First-principles data

Task: estimate the r2SCAN+rVV10 result for the reaction Ru(tmm)(CO)3 → Ru(tmm)(CO)2* + CO (Ru(tmm)(CO)3 = tricarbonyl(trimethylenemethane)ruthenium) on amorphous MoO3 with 4.1 OH/nm² (model of the native oxide on Mo) (1.46 nm² supercell) (remark: this method missed its lab check on barriers; a lower path may exist; its electronic state is in doubt; may be too low, as electrons probably enter the slab's coarsely sampled conduction band; one patch of a glass that a learned potential made).
Answer: activation energy Ea referenced to the adsorbed state 1.92 eV and apparent activation energy relative to the separated reactants 1.15 eV

Q: What does PBEsol give for an adsorbed Au 5-mer on O-modified Ru(0001) (2×2 adlayer, θ = 1/4, hcp threefold sites) (without surface reaction) (remark: the same calculation in r2SCAN+rVV10 missed its lab check; a larger cell may hold a lower, longer shape)?
A: The energy of the heaped or upright form less the flat-lying form is 0.26 eV.

Task: estimate the LAK on r2SCAN geometries result for an O atom (bonded to 2 In, 1 Ga and 1 Zn; 3.39 Å from the defect) at an O vacancy holding one H (charge -1; as H on metal; the missing O was bonded to 1 In, 1 Ga and 1 Zn; nearest metals Zn at 1.6 Å, Ga at 2.1 Å, In at 2.7 Å, In at 3.6 Å and In at 3.7 Å) in low-density non-crystalline InGaZnO4 (mass density 5.24 g/cm³) (remark: such values missed their lab check; a learned potential made the glass; metals trap two of the electrons, and in HSE06 such forms are almost never as stable as charge +1; includes a lasting rearrangement of the glass).
Answer: ¹⁷O quadrupolar coupling constant C_Q 2.27 MHz

Task: estimate the HSE06 result for Nb_Zr defect in a free-standing 1T-ZrSe2 monolayer (remark: r2SCAN+rVV10 and HSE06 give different structures; such sites, shapes and spins missed their lab check).
Answer: d(Nb–Se) to the nearest neighbour at q = +1 2.50 Å and net atomic charge of Nb from Bader analysis, charge state +1 1.88 e

Q: What does HSE06 give for a regular As-As bond near the Al2O3/As-terminated In0.5Ga0.5As(001) interface (1.2 Å into the In0.5Ga0.5As from interface 2, the lower As-terminated (001) face of In0.5Ga0.5As against Al2O3, at a site bonded to 1 Al + 1 As + 1 Ga + 1 In, Fermi level at the VBM of In0.5Ga0.5As) (remark: one site in one model; includes a wider rearrangement of the stack; not checked against measurements)?
A: The charge-state +1 formation energy measured from the as-built neutral site is 0.22 eV.

Task: estimate the LAK on r2SCAN geometries result for an H atom (neighbours In at 1.78 Å (which has 5 O), Ga at 2.16 Å (4 O); nearest O at 2.35 and 2.54 Å) at interstitial H (charge -1; as H on metal; nearest metals In at 1.8 Å, Ga at 2.2 Å, Zn at 2.3 Å, In at 3.1 Å and In at 3.3 Å) in non-crystalline In–Ga–Zn oxide with [In]:[Ga]:[Zn] = 3:1:2 (remark: such values missed their lab check, which had only other elements; a learned potential made the glass; usually not the lowest form at this charge).
Answer: ²H NMR quadrupolar coupling parameter C_Q 0.063 MHz and quadrupole asymmetry parameter η 0.12

Task: estimate the r2SCAN + Boltzmann transport with a constant mean free path result for β-AlLuB4 (at the r2SCAN equilibrium geometry, lattice constants ordered c < a < b) (remark: this method missed its lab check; the bands' parts of the mean Hall coefficient nearly cancel, so unequal scattering could change even its sign; so anisotropic that a polycrystal's value can lie far from the mean).
Answer: 295 K ordinary Hall coeff. (low field, B along a, − for electrons, + for holes) -4.20 ×10⁻¹⁰ m³/C, weak-field ordinary Hall coefficient at 295 K with the magnetic field along the b axis 3.88 ×10⁻¹⁰ m³/C, low-field ordinary RH (295 K, H ∥ c) -3.04 ×10⁻¹⁰ m³/C and directional mean of the ordinary Hall coefficient for ωcτ ≪ 1 at 295 K (RH < 0 for electrons) -1.12 ×10⁻¹⁰ m³/C

Q: What does r²SCAN give for F on O's site in amorphous In-Ga-Zn oxide (In:Ga:Zn = 2:2:1) (at an O site originally bonded to Ga at 1.83 Å, Zn at 1.99 Å, In at 2.18 Å, Fermi level at the conduction band minimum, against ½F2 and ½O2) (remark: a learned potential made the glass; not checked against measurements; one site in one model)?
A: The energy of formation for charge state +1 is -1.59 eV.

Task: estimate the scalar-relativistic r2SCAN result for a pair of neutral Br and In atoms in vacuum (spin-polarized (unrestricted), lowest state found).
Answer: number of excess majority-spin electrons at a distance of 0.8 Å 0.00, number of excess majority-spin electrons at a distance of 0.9 Å 0.00, number of excess majority-spin electrons at a distance of 1 Å 0.00, number of excess majority-spin electrons at a distance of 1.1 Å 0.00, number of excess majority-spin electrons at a distance of 1.2 Å 0.00 and number of excess majority-spin electrons at a distance of 1.3 Å 0.00

Task: estimate the HSE06-D3(BJ)//r2SCAN+rVV10 result for dicarbonyl(cyclopentadienyl)(ethyl)ruthenium adsorbed on a full inhibitor layer of acetic acid (bound by AcOH + OH* → C2H3O2* + H2O; 0.7 per nm²) on methyl-functionalized amorphous SiO2 (model of SiOCH) with 2.8 Si-CH3/nm² and 1.4 OH/nm² (1.45 nm² supercell) (remark: not checked against measurements; one patch of a glass that a learned potential made; the slab may have a lower form).
Answer: adsorption energy of the intact molecule, negative when bound -0.67 eV

Q: What does ωB97M-V//ωB97X-D3(BJ) give for the gas-phase dissociative ionization e⁻ + Te(iPr) → Te + iPr⁺ + 2 e⁻ (remark: not checked against measurements; a structure keeps a stray imaginary mode)?
A: The thermochemical threshold at 0 K is 9.30 eV.

Task: estimate the RPBE + transition-state theory with a kT/h prefactor result for a regular Si-O bond near the interface of nitrided SiO2 on Si(001) (0.9 Å into the amorphous SiO2 from interface 1, total charge 0, reaction: among the atoms of Si-O + H2, a step that breaks H-H and forms Si-H and O-H) (remark: one path at one site in one model; a more direct path may be much lower; a higher saddle may be missing; not checked against measurements).
Answer: log10(kf/s⁻¹) with zero-point energy correction at 125 °C -26.8, log10(kf/s⁻¹) with zero-point energy correction at 400 °C -10.3, log10 of the backward rate constant in s⁻¹, including ZPE correction, at 125 °C 6.5 and log10 of the backward rate constant in s⁻¹, including ZPE correction, at 400 °C 9.4

Q: What does HSE06 on r2SCAN+rVV10 geometries give for the 180° wall between polar domains on the (21-30) plane of wurtzite BeO (IDB* wall with one kink per 2.5 unit cells, moving by kink propagation, +4% biaxial strain in the basal plane) (remark: not checked against measurements)?
A: The domain wall energy is 194.4 mJ/m² and the energy barrier for domain-wall motion by one step, per unit area is 162.5 mJ/m².

Task: estimate the PBEsol result for diffusion of the pair of substitutional Fe and a vacancy on Ti sites in bulk rock-salt TiN (remark: not checked against measurements).
Answer: E_mig 3.16 eV

Q: What does r2SCAN+rVV10 give for Pca21-phase ZrO2 with Si on 6.25% of cation sites, the Si dopants taking adjacent cation planes normal to the polar phase's c axis in succession (relaxed lattice, Zr30Si2O64 simulation cell)?
A: The effective coordination number (ECN) of Si is 4.7, the mean Si bond length is 1.736 Å, the effective coordination number (ECN) of Zr is 6.4, the mean Zr bond length is 2.132 Å, the effective coordination number (ECN) of O is 3.0 and the mean O bond length is 2.083 Å.

Task: estimate the transition-state theory on optB88-vdW//r2SCAN+rVV10 result for the reaction O-H* + HfCp(OMe)3 → O-Hf(C5H5)(OMe)2* + MeOH (HfCp(OMe)3 = (cyclopentadienyl)trimethoxohafnium) on amorphous HfO2 with 6.7 OH per nm² (1.19 nm² cell, gas at 10 Pa) (remark: not checked against measurements; includes a surface proton's move; one patch of a glass that a learned potential made).
Answer: Arrhenius activation energy for desorption of the gaseous product at 250 °C 0.44 eV and log10(k_des/s⁻¹) of the gaseous product at 250 °C 12.7

Task: estimate the rev-vdW-DF2 result for Mo(CO)6 on the (110) surface of molybdenum precovered with 9.1 NH species per nm² (surface cell area 1.75 nm²) (remark: this method missed its lab check on clean surfaces).
Answer: Ead (negative = bound) -3.93 eV and change in E_ads with respect to the pristine surface (positive = less strongly bound) 0.76 eV

Task: estimate the r2SCAN + defect scattering theory result for tungsten silicide [I4/mmm] (remark: not checked against measurements; this defect holds the excess only above a site fraction of about 2e-04 at 400 °C; only the initial slope, as a whole at.% may add far less; may not be converged with the cell's size; spin-orbit coupling would change it).
Answer: residual resistivity per at.% excess W in the dilute limit, with W_Si antisite defects 60.0 uOhm cm

Task: estimate the r2SCAN-D4//ωB97X-D3(BJ) result for the gas-phase dissociative ionization e⁻ + BiMe3 → BiMe2 + CH3⁺ + 2 e⁻ (remark: not checked against measurements).
Answer: thermochemical threshold at 0 K 12.13 eV

Task: estimate the scalar-relativistic r2SCAN result for a pair of neutral Sn and Ba atoms in vacuum (lowest electronic state found, interaction energy divided by the bare nuclear Coulomb repulsion) (remark: not checked against measurements).
Answer: screening function at an interatomic distance of 0.35 Å 0.0866, screening function at an interatomic distance of 0.4 Å 0.0692, screening function at an interatomic distance of 0.45 Å 0.0559, screening function at an interatomic distance of 0.5 Å 0.0457, screening function at an interatomic distance of 0.6 Å 0.0304 and screening function at an interatomic distance of 0.7 Å 0.0211

Q: What does transition-state theory with Eckart tunneling on CCSD(T)//ωB97X-D3(BJ) give for the addition reaction WOCl4 + H2 → WH(OH)Cl4 in the gas phase (remark: not checked against measurements; may be far slower at low pressure; its basis overbinds saddles with such heavy atoms, so the barrier is probably too low)?
A: The log10 of the high-pressure-limit rate constant (cm³ molecule⁻¹ s⁻¹) at 100 °C is -39.3, the log10 of the high-pressure-limit rate constant (cm³ molecule⁻¹ s⁻¹) at 200 °C is -33.8, the log10 of the high-pressure-limit rate constant (cm³ molecule⁻¹ s⁻¹) at 300 °C is -30.0 and the log10 of the high-pressure-limit rate constant (cm³ molecule⁻¹ s⁻¹) at 400 °C is -27.3.

Q: What does r2SCAN+rVV10 give for GaN (wurtzite), In content 33.3% of cation sites ((0001) thin film under -3% biaxial strain, one quasirandom Ga32In16N48 supercell) (remark: the same calculation in HSE06 missed its lab check)?
A: The calculated Eg (counting any defect levels) is 1.30 eV.

Task: estimate the HSE06 result for Sr(Ta) in B-ditantalum pentoxide (atoms exchanged with reservoirs of the pure elements) (remark: a hybrid suits this metal reservoir poorly; not checked against measurements).
Answer: midgap formation energy 5.68 eV, stable charge state q at midgap EF -3 e, formation energy (charge +3, Fermi level at VBM) 4.55 eV, formation energy (charge +1, Fermi level at VBM) 6.12 eV, formation energy (charge -1, Fermi level at VBM) 8.99 eV and formation energy (charge -3, Fermi level at VBM) 12.82 eV

Task: estimate the transition-state theory on PBEsol with r2SCAN+rVV10's prefactor result for a Cu adatom on Al(100) (remark: the same calculation in r2SCAN+rVV10 missed its lab check on barriers).
Answer: single-path hopping rate in the most favorable direction at 25 °C 4.4e-07 s⁻¹, single-path hopping rate in the most favorable direction at 100 °C 0.0029 s⁻¹, single-path hopping rate in the most favorable direction at 250 °C 68 s⁻¹ and single-path hopping rate in the most favorable direction at 400 °C 18000 s⁻¹

Q: What does r²SCAN give for an O atom (neighbours Zn at 1.96 Å (which has 4 O), Zn at 2.06 Å (5 O), In at 2.11 Å (4 O), In at 2.17 Å (6 O)) in non-crystalline In–Ga–Zn oxide with [In]:[Ga]:[Zn] = 2:1:2 (sample 1, generated by quenching, no defect introduced) (remark: not checked against measurements; a learned potential made the glass)?
A: The initial-state O 1s binding energy relative to the average for oxygen in the defect-free film is 0.40 eV.

Task: estimate the binary-encounter-Bethe (BEB) theory on Hartree-Fock orbitals with an ωB97M-V threshold result for gaseous Al(SiCl3)Cl2 (name: dichloro(trichlorosilyl)aluminium) (remark: not checked against measurements).
Answer: σ_max (total electron-impact ionization) 19.7 Å² and electron ionization (EI) cross-section peak energy 70 eV

Task: estimate the B2GP-PLYP-D3(BJ)//ωB97X-D3(BJ) result for gaseous AlCl2(NSi2H6) (name: dichloro(disilylamido)aluminium) (remark: not checked against measurements).
Answer: adiabatic ionization energy (AIE) 9.48 eV, adiabatic electron affinity 1.13 eV and vertical detachment energy of the anion 2.47 eV

Task: estimate the PBEsol ΔSCF on r2SCAN+rVV10 geometries result for a surface Ta atom (bonded to 5 N, and to N of the adsorbate; 0.6 Å below the adsorbate-free surface's top heavy atom; one of 2 alike) beside intact adsorbed SiMe2(NMe2)2 on clean cubic TaN(100) in a distorted geometry (at a coverage of 0.65/nm²) (remark: its lab check passed, but had no case like this; the thin slab distorts; the surface is metastable, as it has a lower form; partly dissociated, with a bond stretched by over 18%; the slab is probably too thin, so it may be 0.4 eV off; its calibration, in a metal, may not carry over).
Answer: Ta 4f7/2 XPS peak position on a Fermi-referenced binding-energy scale calibrated with one measured line 23.65 eV

Q: What does rev-vdW-DF2 give for an ordered monolayer of the silanetriol C6H8O3Si (O-H* + R-Si(OH)3 → O-Si(OH)2R* + H2O, R = phenyl) on OH-covered (0001) face of α-Al2O3 bearing 15.3 bridging OH groups per square nanometre (2-molecule cell, 3.41 molecules/nm²) (remark: this kind of calculation missed its lab check; the silanes aren't cross-linked)?
A: The d_SAM (top uncoated-surface atom to top adsorbate atom, excl. H) is 5.3 Å.

Q: What does LAK give for In4Rb [I4/mmm] (r2SCAN lattice parameters and atomic positions)?
A: The (ρ₀λ)_a, constant mean free path is 17.4 ×10⁻¹⁶ Ω m², the ρλ along the c axis at constant λ is 60.9 ×10⁻¹⁶ Ω m² and the ratio λ/⟨σ⟩ of mean free path to direction-averaged conductivity (constant λ) is 22.9 ×10⁻¹⁶ Ω m².

Q: What does r2SCAN-D4//ωB97X-D3(BJ) give for the gas-phase dissociative electron attachment e⁻ + Hf(NMe2)(OH)2 → Hf(NMe2)(OH)⁻ + OH (remark: not checked against measurements)?
A: The thermochemical threshold at 0 K is 5.41 eV.

Task: estimate the ωB97M-V without VV10//ωB97X-D3(BJ) result for gaseous MoFCl3 (name: trichlorofluoromolybdenum).
Answer: net dipole moment 0.18 D